DFT results

## O vacancy plus 2 H close to the interface between SiO2 and 4H-polytype SiC(11-20), z = 0.6 Å into amorphous SiO2, with z = 0 at interface 1
HISS results
remark: one site in one model; one charge is only metastable; the passivant doesn't stay bonded at the defect; a nearby site is lower; a lower state of another sort isn't counted; the defect moves or rebonds away from this site; the same calculation in HSE06 missed its lab check
transition level above valence band of 4H-SiC (+2/+1): -0.31 eV